| Formula | Space group | Case | Method | Result |
|---|---|---|---|---|
| ZnHfO₃ | R3̄c | - | r2SCAN+rVV10 | mass density 8.28 g cm⁻³; decomposition energy ΔEd (compound minus competing phases) 80 meV atom⁻¹; crystal binding energy relative to isolated atoms 6.29 eV per atom |
| TiSi₅O₁₂ | C2 | - | DFT-r2SCAN | mass density 2.63 g cm⁻³; decomposition energy ΔEd (compound minus competing phases) 32 meV atom⁻¹; crystal binding energy relative to isolated atoms 6.49 eV per atom |
| LuZrBi2 | R-3m | - | DFT-r2SCAN | mass density 10.07 g cm⁻³; decomposition energy ΔEd (compound minus competing phases) 101 meV atom⁻¹; crystal binding energy relative to isolated atoms 4.23 eV per atom; density of states at the Fermi level 0.58 per eV per atom |
| CaAgI₃ | R3̄ | - | DFT-r2SCAN | mass density 4.50 g cm⁻³; decomposition energy ΔEd (compound minus competing phases) 22 meV atom⁻¹; crystal binding energy relative to isolated atoms 2.97 eV per atom |
| InSiAs | Imm2 | - | r2SCAN+rVV10 | mass density 4.80 g cm⁻³; decomposition energy ΔEd (compound minus competing phases) 93 meV atom⁻¹; crystal binding energy relative to isolated atoms 3.66 eV per atom |
| CaDy3Mn4B16 | Pm | - | DFT-r2SCAN | mass density 6.60 g cm⁻³; decomposition energy ΔEd (compound minus competing phases) 3 meV atom⁻¹; density of states at the Fermi level 0.25 per eV per atom |
| PH7ClF3 | P1 | - | r2SCAN+rVV10 | mass density 1.67 g cm⁻³; decomposition energy ΔEd (compound minus competing phases) 21 meV atom⁻¹; crystal binding energy relative to isolated atoms 2.97 eV per atom |
| YNbB₄ | Pmmm | - | DFT-r2SCAN | mass density 5.95 g cm⁻³; decomposition energy ΔEd (compound minus competing phases) 59 meV atom⁻¹; crystal binding energy relative to isolated atoms 6.62 eV per atom; density of states at the Fermi level 0.13 per eV per atom |
| Zr₂AsTe | P6₃/mmc | - | DFT-r2SCAN | mass density 7.03 g cm⁻³; decomposition energy ΔEd (compound minus competing phases) -11 meV atom⁻¹; density of states at the Fermi level 0.42 per eV per atom |
| NaNbN₂ | R3̄m | spin-restricted | DFT-r2SCAN | mass density 4.98 g cm⁻³ |
| Cr₄AlB₄ | Immm | - | DFT-r2SCAN | mass density 5.80 g cm⁻³; decomposition energy ΔEd (compound minus competing phases) -10 meV atom⁻¹; crystal binding energy relative to isolated atoms 5.12 eV per atom; density of states at the Fermi level 0.32 per eV per atom |
| K₃W₂O₇ | I4/mmm | - | r2SCAN+rVV10 | mass density 6.13 g cm⁻³; decomposition energy ΔEd (compound minus competing phases) 16 meV atom⁻¹; crystal binding energy relative to isolated atoms 5.66 eV per atom; density of states at the Fermi level 0.30 per eV per atom |
| ordered Mg₀.₅Hg₀.₅In | P4/mmm | - | r2SCAN+rVV10 | mass density 8.26 g cm⁻³; crystal binding energy relative to isolated atoms 2.04 eV per atom; density of states at the Fermi level 0.41 per eV per atom |
| Pt₂InBi | P6̄m2 | - | DFT-r2SCAN | mass density 13.75 g cm⁻³; decomposition energy ΔEd (compound minus competing phases) 10 meV atom⁻¹; crystal binding energy relative to isolated atoms 4.47 eV per atom; density of states at the Fermi level 0.40 per eV per atom |
| Pb4MgSe5 | I4 | - | r2SCAN+rVV10 | mass density 7.54 g cm⁻³; decomposition energy ΔEd (compound minus competing phases) 32 meV atom⁻¹; crystal binding energy relative to isolated atoms 3.57 eV per atom |
| Ac₄AsS₃ | R3̄m | - | DFT-r2SCAN | mass density 7.56 g cm⁻³; decomposition energy ΔEd (compound minus competing phases) 5 meV atom⁻¹; crystal binding energy relative to isolated atoms 5.41 eV per atom; density of states at the Fermi level 0.41 per eV per atom |